Computed values

| formula | case | functional | remark | result |
|---|---|---|---|---|
| self-trapped holes (a peroxide at charge +2) in amorphous In-Zn oxide (In:Zn = 5:1) | on atoms within a few Å of an O site at the top of the valence band, originally bonded to Zn at 1.94 Å, In at 2.08 Å, In at 2.11 Å, Zn at 2.18 Å | DD-PBE0 | a learned potential made the glass; not checked against measurements, and a related check on crystals missed; one site in one model | (+2/0) transition level below the conduction band 0.64 eV; (+2/0) transition level above the valence band 1.92 eV |
| Cl_O in amorphous Ga-Zn oxide (Ga:Zn = 1:1) | 3-fold O site, pre-defect distances 1.84/1.86 Å to Ga and 1.94 Å to Zn | HISS | a learned potential made the glass; not checked against measurements; one site in one model; one of its charges may have a lower form; includes a lasting rearrangement of the glass | (+1/−1) transition level below the conduction band 0.16 eV |
| oxygen interstitial (O_i) in amorphous Ga-Zn oxide with Ga:Zn = 2:1 | at a site where it rests at charge 0 as a peroxide ion, with O bonded to Ga at 1.95 Å, Zn at 2.03 Å, Ga at 2.03 Å, and O bonded to Ga at 1.99 Å, Zn at 2.22 Å | DD-PBE0 | a learned potential made the glass; not checked against measurements, and a related check on crystals missed; a single hole may be bound too weakly; one site in one model; a lower form of another sort isn't counted | (0/−1) acceptor level below the conduction band 1.71 eV; (0/−1) acceptor level above the valence band 2.79 eV |
| F_O in amorphous Ga-Zn oxide (Ga:Zn = 1:2) | O site originally coordinated by four Zn atoms at 1.95, 1.97, 2.00 and 2.02 Å | HSE06 (relaxed in HSE06) | a learned potential made the glass; not checked against measurements; one site in one model; one of its charges may have a lower form; includes a lasting rearrangement of the glass | (+1/−1) transition level below the conduction band -0.97 eV |
| fluorine-on-oxygen substitutional defect in amorphous indium-gallium-zinc oxide (In:Ga:Zn molar ratio of 1:2:1) | original O-site coordination: Ga, Zn and In at 1.84, 1.92 and 2.10 Å, respectively | DFT (r2SCAN) | a learned potential made the glass; not checked against measurements; one site in one model; one of its charges may have a lower form; in a larger cell the conduction band may take its electrons; includes a lasting rearrangement of the glass | (+1/−1) transition level below the conduction band -0.78 eV |
| interstitial O in amorphous InGaZnO4 of low density (5.53 g/cm³) | at a site where it rests at charge 0 as a peroxide ion, with O bonded to Ga at 1.87 Å, Zn at 1.95 Å, and O bonded to Zn at 1.96 Å, Zn at 2.19 Å | HSE06 (relaxed in HSE06) | a learned potential made the glass; not checked against measurements, and a related check on crystals missed; one site in one model; the glass itself moved as HSE06 relaxed it | (−1/−2) double acceptor level below the conduction band 1.52 eV; (−1/−2) double acceptor level above the valence band 1.26 eV |
| an O vacancy in amorphous In-Ga oxide (In:Ga = 1:1) | mean over sites | hybrid DFT (HSE06) | a learned potential made the glass; not checked against measurements; the RPA puts such levels lower in energy; some of its traps are shallow in r2SCAN, and may ionise in a larger cell | (+2/0) transition level below the conduction band -0.30 eV |
| oxygen interstitial (O_i) in amorphous In-Zn oxide with In:Zn = 1:3 | at a site where it relaxes in charge state 0 to a peroxide ion, with O–Zn bonds of 1.98, 2.04 and 2.42 Å on one O and 1.98 and 2.04 Å on the other | DD-PBE0 | a learned potential made the glass; not checked against measurements, and a related check on crystals missed; a single hole may be bound too weakly; one site in one model; includes a lasting rearrangement of the glass | (0/−1) acceptor level below the conduction band 0.32 eV; (0/−1) acceptor level above the valence band 2.46 eV |